Simulation summary

When In2O3 (Ia-3) is measured, the ionisation energy is 8.15 eV.
Q: What does HSE06@PBE give for the (0001) surface of corundum-type In2O3 (space group R-3c) (9.7 Å film)?
A: The IP is 7.7 eV.